At the r²SCAN+rVV10 with HSE06 band edges level, a $\mathrm{Vac_{Se}}$ center in ordered Mg$_{0.5}$Zn$_{0.5}$Se (space group #31) (site 2a at 0 0.43 0.13) (remark: further charges may be stable) shows an E(+2/0) - E$_{VBM}$ of 1.51 eV, an E$_{CBM}$ - E(+2/0) of 1.50 eV, an E(0/-2) - E$_{VBM}$ of 2.83 eV and an E$_{CBM}$ - E(0/-2) of 0.18 eV.

According to hybrid DFT (HSE06), the ($\mathrm{Hf_{Si}}$–$\mathrm{Cu_{i}}$) defect complex in quartz (SiO$_2$) (space group #154) has a binding energy E$_b$ for Fermi energy at the valence band edge (energy cost of separating the pair) of 0.36 eV, a binding energy E$_b$ for Fermi energy at mid-gap (energy cost of separating the pair) of 0.31 eV and a binding energy E$_b$ for neutral defects (energy cost of separating the pair) of 0.72 eV.

At the DFT (r2SCAN) level, a random alloy of Ba0.35Ca0.65MoO4 (space group I41/a) shows a mean nearest-neighbor Ba–O bond distance of 2.70 Å and a mean nearest-neighbor Ca–O bond distance of 2.51 Å.

According to DFT (r2SCAN), the CuBS$_2$ (10$\bar{1}$) surface (space group #4) (top layer B, then S) has a surface energy γ of 0.39 J/m².

According to r²SCAN+rVV10, ordered In$_{0.5}$Al$_{0.5}$As (space group #160) has a formation enthalpy of -0.46 eV per atom.

At the r²SCAN with HSE06 band edges level, Ba vacancy in Ba2P2TeO9 (space group P-1) (site 2i at 0.37 0.81 0.42, in the growth that favours it most) shows a formation energy in the +2 charge state with the Fermi level at the valence band maximum of 2.34 eV, a formation energy in the -1 charge state with the Fermi level at the valence band maximum of 3.97 eV and a formation energy in the -2 charge state with the Fermi level at the valence band maximum of 5.98 eV.

According to r²SCAN with HSE06 band edges, a $\mathrm{Vac_{Sr}}$ center in SrAl$_2$GeO$_6$ (space group #15) (in the growth that favours it most) (remark: further charges may be stable) has a midgap formation energy of 2.05 eV.

At the hybrid DFT (HSE06) level, the ($\mathrm{N_{C}}$–$\mathrm{H_{i}}$) defect complex in diamond (C) shows a net spin moment at charge +1 of 1 μB and a net spin moment at charge 0 of 0 μB.

At the r²SCAN with HSE06 band edges level, a $\mathrm{Cr_{Zr}}$ center in Ba$_2$PtZrO$_6$ (space group #225) (remark: further charges may be stable) shows a ZPL of the conduction-band-to-defect transition (initial charge state 0) of 2.00 eV, a lattice reorganization energy λ (e⁻ capture, initial q = 0) of 0.47 eV, an average phonon energy ⟨ħω⟩ for electron trapping at a defect of charge 0 of 75 meV, a lower limit of the Huang-Rhys parameter for electron capture at q = 0 of 6.3, a classical activation energy for non-radiative electron capture by a centre of charge 0 of 1.25 eV and a peak photon energy emitted if electron capture by the 0 charge state is radiative of 1.53 eV.

According to DD-RSH-CAM, Tl on Pb's site in Pb3ZrTi2O9 (space group Pmm2) (site 2g at 0 0.33 0.0) has an E(+1/-1) - E$_{VBM}$ of 1.04 eV and an E$_{CBM}$ - E(+1/-1) of 2.91 eV.

According to DFT (r2SCAN), hole self-trapping in In$_2$O(PO$_4$) (space group #2) has a stabilisation energy of the self-trapped state of 0.92 eV, a level energy relative to the VBM (E − E$_{VBM}$) of 2.04 eV, a lattice distortion energy of 1.12 eV and a hopping activation energy E$_a$ of 0.40 eV.

According to DFT (r2SCAN), a $\mathrm{Vac_{Al}}^{×}$ center in ZnAlON (space group #26) (Al-rich) has a defect formation enthalpy ΔH$_f$ of 9.63 eV.

At the r²SCAN with HSE06 band edges level, a $\mathrm{F_{S}}$ center in CuNbS$_3$ (space group #62) (site 4c at 0.42 0.25 0.67) (remark: further charges may be stable) shows a N$_{unpaired}$ (q = +1) of 0.00 and a N$_{unpaired}$ (q = 0) of 1.

According to r²SCAN with HSE06 band edges, a $\mathrm{Vac_{Ga}}$ center in ordered Ga$_{0.25}$Al$_{0.75}$N (space group #6) (remark: further charges may be stable) has an E(0/-1) - E$_{VBM}$ of 2.08 eV, an E$_{CBM}$ - E(0/-1) of 2.85 eV, an E(-2/-3) - E$_{VBM}$ of 3.30 eV and an E$_{CBM}$ - E(-2/-3) of 1.63 eV.

According to DFT (r2SCAN), the Zn$_2$SiO$_4$ (001) surface (space group #122) (top layer 2 O, then a half-occupied layer of Zn and Si, from the bulk band edges) has an IP of 7.64 eV.

According to DFT (r2SCAN), the Er$_2$O$_2$Se (10$\bar{1}$0) surface (space group #164) (top layer a half-occupied layer of Se, then ErO, from the bulk band edges) (remark: 4f levels left out) has an IP of 5.85 eV.

At the hybrid DFT (HSE06) level, the (112̄3) facet of huntite-type neodymium ferroborate (terminated by 2 O, with B, a half layer of Fe, O, a half layer of O, Fe, a half layer of B, O, a half layer of O and O beneath, from the bulk band edges) (remark: 4f levels left out) shows a CBM depth below vacuum of 4.13 eV.

At the DFT (r2SCAN) level, a random alloy of PtCu0.75Fe2.25 (space group Pm-3m) shows an enthalpy of mixing of 9.6 meV/atom, a regular-solution interaction parameter of 0.068 eV per shared site, a net spin moment m$_s$ of 1.80 Bohr magnetons per atom, a mass density of 11.77 g/cm³ and a (V − V$_{Vegard}$)/V$_{Vegard}$ of 0.2 %.

At the hybrid DFT (HSE06) level, Cr on Zn's site in ZnGa2SiAs4 (space group I-42m) shows an E(+1/0) - E$_{VBM}$ of 0.14 eV, an E$_{CBM}$ - E(+1/0) of 1.54 eV, an E(0/-1) - E$_{VBM}$ of 1.19 eV and an E$_{CBM}$ - E(0/-1) of 0.49 eV.

According to r²SCAN with HSE06 band edges, a $\mathrm{Ge_{P}}$ center in MgP$_2$ (space group #96) (site 8b at 0.2 0.72 0.44, in the growth that favours it most) has a formation energy in the +1 charge state with the Fermi level at the valence band maximum of 0.89 eV, a formation energy in the 0 charge state with the Fermi level at the valence band maximum of 1.32 eV and a formation energy in the -1 charge state with the Fermi level at the valence band maximum of 2.50 eV.

At the DFT (r2SCAN) level, a $\mathrm{Vac_{O}}^{×}$ center in α-Ga$_2$O$_3$ (O-rich) shows a formation energy before relaxation of 5.64 eV and a variation of the total magnetic moment of 0.0 μB.

According to DFT (r2SCAN), the (100) surface of TlNiO3 (space group Pnma) (ending in 2 O over TlO) has an electron work function of 6.12 eV.

According to r²SCAN with HSE06 band edges, a $\mathrm{C_{N}}$ center in P$_4$ON$_6$ (space group #58) (site 4g at 0.1 0.14 0) (remark: further charges may be stable) has an E(0/-1) - E$_{VBM}$ of 2.20 eV and an E$_{CBM}$ - E(0/-1) of 3.81 eV.

At the hybrid DFT (HSE06) level, a $\mathrm{Mg_{Na}}$ center in NaBa$_4$Sb$_3$O$_{12}$ (space group #229) (remark: further charges may be stable) shows an E(+1/0) - E$_{VBM}$ of 3.58 eV and an E$_{CBM}$ - E(+1/0) of 0.00 eV.